{"formula": "LuGe3O6H3", "sg": "R3m", "xc": "MACE-MPA-0 (machine-learned potential)", "remark": "doubtful: it relaxed to a cell whose proportions differ from the given one's by over 8%", "elastic stiffness constant C11 [GPa]": 23.36, "elastic stiffness constant C12 [GPa]": 34.97, "elastic stiffness constant C13 [GPa]": 4.34, "elastic stiffness constant C33 [GPa]": 25.86, "elastic stiffness constant C44 [GPa]": -7.01}
{"formula": "TiC", "sg": "P-6m2", "xc": "hybrid DFT (HSE06)", "remark": "doubtful: the cell is unstable against strain in DFT", "elastic stiffness constant C11 [GPa]": 412.5, "elastic stiffness constant C12 [GPa]": 96.62, "elastic stiffness constant C13 [GPa]": 167.5, "elastic stiffness constant C33 [GPa]": 485.9, "elastic stiffness constant C44 [GPa]": -108.9}
{"formula": "hexagonal RuNi₃Si₂", "sg": "P6̄m2", "xc": "PET-OMat-S (machine-learned potential)", "elastic stiffness constant C11 [GPa]": 162.2, "elastic stiffness constant C12 [GPa]": 377.7, "elastic stiffness constant C13 [GPa]": 124.8, "elastic stiffness constant C33 [GPa]": 315.0, "elastic stiffness constant C44 [GPa]": 11.31}
{"formula": "rhombohedral CuVF₆", "sg": "R3̄", "xc": "CHGNet 0.3.0 (machine-learned potential)", "elastic stiffness constant C11 [GPa]": -9.58, "elastic stiffness constant C12 [GPa]": -12.57, "elastic stiffness constant C13 [GPa]": -4.16, "elastic stiffness constant C33 [GPa]": 30.51, "elastic stiffness constant C44 [GPa]": -20.36}
{"formula": "CdSnSeTe", "sg": "P3m1", "xc": "rVV10", "elastic stiffness constant C11 [GPa]": 41.48, "elastic stiffness constant C12 [GPa]": 22.67, "elastic stiffness constant C13 [GPa]": 15.02, "elastic stiffness constant C33 [GPa]": 43.39, "elastic stiffness constant C44 [GPa]": -0.88}
{"formula": "Cu5Au2Al", "sg": "I4/mmm", "xc": "MACE-MPA-0 (machine-learned potential)", "elastic stiffness constant C11 [GPa]": 212.2, "elastic stiffness constant C12 [GPa]": 47.37, "elastic stiffness constant C13 [GPa]": 127.7, "elastic stiffness constant C33 [GPa]": 155.6, "elastic stiffness constant C44 [GPa]": 76.75}
{"formula": "tetragonal Zn₂BiI", "sg": "P4/mmm", "xc": "PET-OMat-S (machine-learned potential)", "elastic stiffness constant C11 [GPa]": 44.15, "elastic stiffness constant C12 [GPa]": 60.24, "elastic stiffness constant C13 [GPa]": 22.64, "elastic stiffness constant C33 [GPa]": 80.97, "elastic stiffness constant C44 [GPa]": 16.56}
{"formula": "cubic In₆Al₂O", "sg": "Fm3̄m", "xc": "MACE-MPA-0 (machine-learned potential)", "elastic stiffness constant C11 [GPa]": 31.93, "elastic stiffness constant C12 [GPa]": 31.76, "elastic stiffness constant C44 [GPa]": 0.30}
{"formula": "Cu4FeAl5", "sg": "P4/mmm", "xc": "EAM (force field)", "elastic stiffness constant C11 [GPa]": 50.94, "elastic stiffness constant C12 [GPa]": 76.27, "elastic stiffness constant C13 [GPa]": 78.54, "elastic stiffness constant C33 [GPa]": 85.51, "elastic stiffness constant C44 [GPa]": 49.97}
{"formula": "tetragonal Ni₃Co₄", "sg": "I4/mmm", "xc": "MEAM (force field)", "elastic stiffness constant C11 [GPa]": 101.5, "elastic stiffness constant C12 [GPa]": 264.9, "elastic stiffness constant C13 [GPa]": 175.3, "elastic stiffness constant C33 [GPa]": 263.4, "elastic stiffness constant C44 [GPa]": 107.3}
{"formula": "tetragonal RbAg₂PS₄", "sg": "I4̄2m", "xc": "PET-OMat-S (machine-learned potential)", "elastic stiffness constant C11 [GPa]": 47.67, "elastic stiffness constant C12 [GPa]": 55.39, "elastic stiffness constant C13 [GPa]": 26.85, "elastic stiffness constant C33 [GPa]": 33.36, "elastic stiffness constant C44 [GPa]": 13.24}
{"formula": "rhombohedral Pt₂AgCu₃Al₂", "sg": "R3m", "xc": "EAM (force field)", "elastic stiffness constant C11 [GPa]": 132.5, "elastic stiffness constant C12 [GPa]": 78.12, "elastic stiffness constant C13 [GPa]": 47.95, "elastic stiffness constant C33 [GPa]": 137.5, "elastic stiffness constant C44 [GPa]": 4.23}
{"formula": "tetragonal KInSe₂", "sg": "I4̄2d", "xc": "DFT (PBEsol)", "remark": "doubtful: the cell is unstable against strain in DFT", "elastic stiffness constant C11 [GPa]": 53.54, "elastic stiffness constant C12 [GPa]": 21.36, "elastic stiffness constant C13 [GPa]": 15.68, "elastic stiffness constant C33 [GPa]": 15.87, "elastic stiffness constant C44 [GPa]": 8.49}
{"formula": "cubic Hf₃SbN", "sg": "Pm3̄m", "xc": "PET-OMat-S (machine-learned potential)", "remark": "doubtful: the cell is unstable against strain in DFT", "elastic stiffness constant C11 [GPa]": 118.6, "elastic stiffness constant C12 [GPa]": 145.8, "elastic stiffness constant C44 [GPa]": 12.82}
{"formula": "CaTeO4", "sg": "I41/a", "xc": "SevenNet-l3i5 (machine-learned potential)", "elastic stiffness constant C11 [GPa]": 126.0, "elastic stiffness constant C12 [GPa]": 73.60, "elastic stiffness constant C13 [GPa]": 37.53, "elastic stiffness constant C33 [GPa]": 103.9, "elastic stiffness constant C44 [GPa]": 11.25}
{"formula": "tetragonal Y₂S₂Te", "sg": "I4/mmm", "xc": "PET-OMAD-S (machine-learned potential)", "remark": "doubtful: the cell is unstable against strain in DFT", "elastic stiffness constant C11 [GPa]": 71.10, "elastic stiffness constant C12 [GPa]": 46.52, "elastic stiffness constant C13 [GPa]": 19.73, "elastic stiffness constant C33 [GPa]": 90.88, "elastic stiffness constant C44 [GPa]": -23.48}
{"formula": "tetragonal Cu₂RhCo₄Ni", "sg": "P4/mmm", "xc": "DFT (PBEsol)", "elastic stiffness constant C11 [GPa]": 282.6, "elastic stiffness constant C12 [GPa]": 203.6, "elastic stiffness constant C13 [GPa]": 174.8, "elastic stiffness constant C33 [GPa]": 286.3, "elastic stiffness constant C44 [GPa]": 131.6, "Poisson's ratio (Hill)": 0.320}
{"formula": "hexagonal TaZr₂C₂", "sg": "P6₃/mmc", "xc": "PET-OMat-S (machine-learned potential)", "elastic stiffness constant C11 [GPa]": 332.4, "elastic stiffness constant C12 [GPa]": 77.48, "elastic stiffness constant C13 [GPa]": 74.89, "elastic stiffness constant C33 [GPa]": 306.3, "elastic stiffness constant C44 [GPa]": -85.67}
{"formula": "rhombohedral Pb₃Nb₂O₈", "sg": "R3̄m", "xc": "MACE-MPA-0 (machine-learned potential)", "elastic stiffness constant C11 [GPa]": 87.94, "elastic stiffness constant C12 [GPa]": 61.62, "elastic stiffness constant C13 [GPa]": 70.78, "elastic stiffness constant C33 [GPa]": 179.4, "elastic stiffness constant C44 [GPa]": -3.20}
{"formula": "rhombohedral GaB₄Sb₃P₂", "sg": "R3m", "xc": "PET-OMat-S (machine-learned potential)", "elastic stiffness constant C11 [GPa]": 169.7, "elastic stiffness constant C12 [GPa]": 50.36, "elastic stiffness constant C13 [GPa]": 23.87, "elastic stiffness constant C33 [GPa]": 63.50, "elastic stiffness constant C44 [GPa]": -3.15}
{"formula": "As2O2Te", "sg": "I4/mmm", "xc": "SevenNet-0 (machine-learned potential)", "remark": "doubtful: it relaxed to a cell whose proportions differ from the given one's by over 8%", "elastic stiffness constant C11 [GPa]": 120.0, "elastic stiffness constant C12 [GPa]": 116.9, "elastic stiffness constant C13 [GPa]": 25.81, "elastic stiffness constant C33 [GPa]": 47.18, "elastic stiffness constant C44 [GPa]": -28.79}
{"formula": "trigonal AgLi₂LaBi₂", "sg": "P3̄m1", "case": "on the lattice of NaLi2LaBi2", "xc": "DFT (r2SCAN)", "elastic stiffness constant C11 [GPa]": 68.84, "elastic stiffness constant C12 [GPa]": 18.95, "elastic stiffness constant C13 [GPa]": 17.16, "elastic stiffness constant C33 [GPa]": 66.45, "elastic stiffness constant C44 [GPa]": 11.18}
{"formula": "trigonal Mn₆CAs₂", "sg": "P3̄1m", "case": "at 10 GPa", "xc": "DFT (r2SCAN)", "remark": "doubtful", "elastic stiffness constant C11 [GPa]": 165.2, "elastic stiffness constant C12 [GPa]": 94.68, "elastic stiffness constant C13 [GPa]": 107.0, "elastic stiffness constant C33 [GPa]": 156.6, "elastic stiffness constant C44 [GPa]": 28.15}
{"formula": "tetragonal PdIn₂F₅", "sg": "P4/mmm", "xc": "SevenNet-l3i5 (machine-learned potential)", "elastic stiffness constant C11 [GPa]": 45.00, "elastic stiffness constant C12 [GPa]": 9.36, "elastic stiffness constant C13 [GPa]": 14.02, "elastic stiffness constant C33 [GPa]": 118.1, "elastic stiffness constant C44 [GPa]": -54.31}
{"formula": "tetragonal Nb₈Mo", "sg": "I4/mmm", "xc": "PET-OMat-S (machine-learned potential)", "elastic stiffness constant C11 [GPa]": 238.3, "elastic stiffness constant C12 [GPa]": 144.3, "elastic stiffness constant C13 [GPa]": 145.5, "elastic stiffness constant C33 [GPa]": 246.3, "elastic stiffness constant C44 [GPa]": -1.26}
{"formula": "tetragonal Zn₈In", "sg": "I4/mmm", "xc": "PET-OMat-S (machine-learned potential)", "elastic stiffness constant C11 [GPa]": 50.52, "elastic stiffness constant C12 [GPa]": 82.78, "elastic stiffness constant C13 [GPa]": 37.57, "elastic stiffness constant C33 [GPa]": 94.52, "elastic stiffness constant C44 [GPa]": -17.04}
{"formula": "CdSiN2", "sg": "R-3m", "xc": "DFT (PBEsol)", "remark": "doubtful: the cell is unstable against strain in DFT", "elastic stiffness constant C11 [GPa]": 100.5, "elastic stiffness constant C12 [GPa]": 53.44, "elastic stiffness constant C13 [GPa]": 77.13, "elastic stiffness constant C33 [GPa]": 263.2, "elastic stiffness constant C44 [GPa]": -27.76}
{"formula": "tetragonal PbHgSi₂P₄", "sg": "I4̄", "xc": "PET-OMat-S (machine-learned potential)", "remark": "doubtful: it relaxed to a cell whose proportions differ from the given one's by over 8%", "elastic stiffness constant C11 [GPa]": 97.03, "elastic stiffness constant C12 [GPa]": 48.23, "elastic stiffness constant C13 [GPa]": 52.20, "elastic stiffness constant C33 [GPa]": 50.74, "elastic stiffness constant C44 [GPa]": 25.40}
{"formula": "AuCu2Mg", "sg": "I-4m2", "xc": "EAM (force field)", "elastic stiffness constant C11 [GPa]": 125.0, "elastic stiffness constant C12 [GPa]": 136.8, "elastic stiffness constant C13 [GPa]": 106.0, "elastic stiffness constant C33 [GPa]": 153.9, "elastic stiffness constant C44 [GPa]": 37.71}
{"formula": "rhombohedral Ga₂CO", "sg": "R3̄m", "xc": "MACE-MPA-0 (machine-learned potential)", "elastic stiffness constant C11 [GPa]": 185.3, "elastic stiffness constant C12 [GPa]": 188.4, "elastic stiffness constant C13 [GPa]": 90.95, "elastic stiffness constant C33 [GPa]": 275.0, "elastic stiffness constant C44 [GPa]": 8.62}
{"formula": "rhombohedral ZnSn₄Se₅", "sg": "R3̄m", "xc": "PET-OMat-S (machine-learned potential)", "elastic stiffness constant C11 [GPa]": 42.83, "elastic stiffness constant C12 [GPa]": 62.63, "elastic stiffness constant C13 [GPa]": 42.06, "elastic stiffness constant C33 [GPa]": 75.12, "elastic stiffness constant C44 [GPa]": 8.37}
{"formula": "hexagonal BaS", "sg": "P6₃mc", "xc": "DFT (PBEsol)", "remark": "doubtful: the cell is unstable against strain in DFT", "elastic stiffness constant C11 [GPa]": 34.96, "elastic stiffness constant C12 [GPa]": 59.04, "elastic stiffness constant C13 [GPa]": 6.70, "elastic stiffness constant C33 [GPa]": 46.32, "elastic stiffness constant C44 [GPa]": 9.49}